Simulation summary

r2SCAN+rVV10 run on ReHg₈As₇P₈ (P1, No. 1) finished: D_calc = 7.52 g/cm3, energy above the convex hull of competing phases = 212 meV/atom, crystal binding energy relative to isolated atoms = 2.53 eV per atom
r²SCAN run on Lu₁₅BiO₁₆Se₈ (Cm, No. 8), (10-1) face finished: surface energy per unit area = 0.92 J/m2
r²SCAN run on ScMnAl4 (I4/mmm) finished: bulk modulus = 93 GPa
r2SCAN+rVV10 run on LaMg₃Sb₃ (P6₃/mmc, No. 194) finished: average volume per atom = 30.9 Å³ per atom
r²SCAN run on Ba₃Nb₄O₁₂ (Im-3m, No. 229), (100) face finished: molecular CH₄ adsorption energy (DFT, r2SCAN) = -0.20 eV
r2SCAN+rVV10 run on PrAsTe (Pnma, No. 62) (remark: 4f levels left out) finished: calculated E_gap = 0.22 eV
r2SCAN+U run on Sr₅Cu₂O₈ (I4/mmm, No. 139) finished: equilibrium crystal shape (ECS) elongation = 1, Wulff shape flatness = 1.28, fraction of the Wulff shape covered by the predominant {hkl} family = 54 %, ⟨γ⟩_Wulff = 0.98 J/m2, E_form (5 nm NP) = -2.188 eV per atom, equilibrium morphology sphericity = 0.934
r²SCAN run on ordered TiGa₀.₅Al₀.₅ (P4/mmm, No. 123) finished: modulus of rigidity = 80 GPa, elastic modulus = 198 GPa
r2SCAN+D4 run on SiTe (Cmc2₁, No. 36), (010) face finished: surface energy per unit area = 0.13 J/m2
RPBE run on Mg₄NiCu (P6₂22, No. 180), compare: mixture finished: RPBE equilibrium volume = 18.31 Å³ per atom, energy of formation E_f at the RPBE level = -0.142 eV per atom
HSE06+D3 run on BeSnSb₂ (I-42d, No. 122) finished: E_f = 0.00 eV per atom
r²SCAN run on CaCu₁₂ (I4/mmm, No. 139) finished: E_f = -0.03 eV per atom
r²SCAN run on ordered Sc₀.₅In₀.₅N (Pmc2₁, No. 26), (110) face finished: E_vac − E_VBM (semilocal DFT) = 4.79 eV, electron affinity (semilocal DFT) = 2.69 eV
r²SCAN run on Sc5O2 (C2/c), (510) surface (remark: on (510), with the saddle 0.54 eV below the gas) finished: activation barrier Ea for dissociative adsorption of NH₃(g) calculated with the r2SCAN functional = 0.00 eV
r2SCAN+U, scaled to measurement run on ordered Sr₀.₂₅Ca₀.₇₅O (Pm-3m, No. 221) finished: r²SCAN+U emission energy Eem of Mn²⁺ = 2.04 eV
r²SCAN run on Y₃MgO (Pm-3m, No. 221), (100) face (remark: on the Y2O side of (100), nearest to Y) finished: dissociation barrier of adsorbed H₂ (r2SCAN) = 0.25 eV, r2SCAN energy of H₂ fragments coadsorbed on neighboring sites = -2.25 eV, energy of the H₂ dissociation transition state with the r2SCAN functional = -0.06 eV